Simulation summary

Within DFT-r2SCAN, an In atom (neighbours O at 2.08, 2.15, 2.25 and 2.30 Å; nearest metal Zn at 2.91 Å; 3.59 Å from the defect) with the most spin in its sphere at an O vacancy holding one H (charge 0; as H on metal; the missing O was bonded to 2 In and 1 Ga; nearest metals Ga at 1.7 Å, In at 2.6 Å, Ga at 2.9 Å, Zn at 3.2 Å and Ga at 3.5 Å) in low-density amorphous InGaZnO4 (5.53 g/cm³) (remark: not checked against measurements; a learned potential made the glass; it may ionize in a larger cell; this method's Ga and In couplings were 30 to 70% too small in two measured radicals; the isotropic part lacks core polarization; this form is never the stable one in HSE06) is found to have a ¹¹⁵In Fermi contact hyperfine coupling of 4630 MHz, a principal ¹¹⁵In hyperfine coupling constant of least magnitude of 4581 MHz, a principal value of A(¹¹⁵In) with the second-largest magnitude of 4584 MHz and a principal value of A(¹¹⁵In) with the largest magnitude of 4725 MHz.
An In atom (neighbours O at 2.02, 2.14, 2.16, 2.20 and 2.24 Å; nearest metal Zn at 2.99 Å; 2.41 Å from the defect) at an O vacancy (charge +1; the missing O was bonded to 4 In; nearest metals In at 2.2 Å, In at 2.3 Å, In at 2.4 Å, In at 2.5 Å and In at 3.2 Å) in a-InGaZnO (In:Ga:Zn = 4:2:3) was studied in LAK on r²SCAN geometries (remark: not checked against measurements; a learned potential made the glass; it may ionize in a larger cell; the isotropic part lacks core polarization; this form is never the stable one in HSE06), where its ¹¹⁵In Fermi contact hyperfine coupling equals 523 MHz, its principal ¹¹⁵In hyperfine coupling constant of least magnitude equals 504 MHz, its principal value of A(¹¹⁵In) with the second-largest magnitude equals 505 MHz and its principal value of A(¹¹⁵In) with the largest magnitude equals 559 MHz.
Within DFT-r2SCAN, an In atom (neighbours O at 2.08, 2.13, 2.21, 2.21 and 2.27 Å; nearest metal Zn at 3.30 Å; 5.21 Å from the defect) at an O vacancy holding two H (charge +1; as H2; the missing O was bonded to 2 In, 1 Ga and 1 Zn; nearest metals Ga at 2.0 Å, Zn at 2.6 Å, In at 2.8 Å, In at 3.1 Å and In at 3.6 Å) in a-InGaZnO (In:Ga:Zn = 3:2:1) (remark: not checked against measurements; a learned potential made the glass; it may ionize in a larger cell; this method's Ga and In couplings were 30 to 70% too small in two measured radicals; the isotropic part lacks core polarization; this form is never the stable one in HSE06) is found to have a ¹¹⁵In Fermi contact hyperfine coupling of 451 MHz, a principal ¹¹⁵In hyperfine coupling constant of least magnitude of 444 MHz, a principal value of A(¹¹⁵In) with the second-largest magnitude of 445 MHz and a principal value of A(¹¹⁵In) with the largest magnitude of 463 MHz.
An In atom (neighbours O at 2.13, 2.14, 2.30, 2.33 and 2.35 Å; nearest metal Zn at 2.92 Å; 2.11 Å from the defect) with the most spin in its sphere at an O vacancy (charge +1; the missing O was bonded to 2 In and 2 Zn; nearest metals Zn at 2.0 Å, In at 2.1 Å, In at 2.3 Å, Zn at 2.4 Å and In at 3.2 Å) in a-InGaZnO (In:Ga:Zn = 1:1:2) was studied in LAK on r²SCAN geometries (remark: not checked against measurements; a learned potential made the glass; the isotropic part lacks core polarization; this form is never the stable one in HSE06), where its ¹¹⁵In Fermi contact hyperfine coupling equals 2257 MHz, its principal ¹¹⁵In hyperfine coupling constant of least magnitude equals 2198 MHz, its principal value of A(¹¹⁵In) with the second-largest magnitude equals 2201 MHz and its principal value of A(¹¹⁵In) with the largest magnitude equals 2373 MHz.
Within HSE06 on r²SCAN geometries, an In atom (neighbours O at 2.07, 2.11, 2.12, 2.18 and 2.52 Å; nearest metal In at 3.10 Å; 2.43 Å from the defect) at an O vacancy (charge +1; the missing O was bonded to 4 In; nearest metals In at 2.1 Å, In at 2.3 Å, In at 2.4 Å, In at 2.4 Å and Zn at 3.3 Å) in amorphous In-Zn oxide (In:Zn = 1:1) (remark: not checked against measurements; a learned potential made the glass; it may ionize in a larger cell; this method's Ga and In couplings were 30 to 70% too small in two measured radicals; the isotropic part lacks core polarization; this form is never the stable one in HSE06) is found to have a ¹¹⁵In Fermi contact hyperfine coupling of 255 MHz, a principal ¹¹⁵In hyperfine coupling constant of least magnitude of 250 MHz, a principal value of A(¹¹⁵In) with the second-largest magnitude of 250 MHz and a principal value of A(¹¹⁵In) with the largest magnitude of 264 MHz.